{"formula": "ordered Hf0.5Ti0.5Pd2", "sg": "Cmmm, orthorhombic", "xc": "RPA@r²SCAN", "ΔH_mix relative to TiPd2 (I4/mmm) and HfPd2 (I4/mmm) [meV atom⁻¹]": -0.062}